DFT results

## gaseous RhH3⁻, doublet, anion of: rhodium trihydride
ωB97X-D3(BJ) results
shortest Rh-H distance (center to ligand): 1.528 Å
longest Rh-H distance (center to ligand): 1.705 Å
smallest H-Rh-H angle: 89 degrees
largest H-Rh-H angle: 179 degrees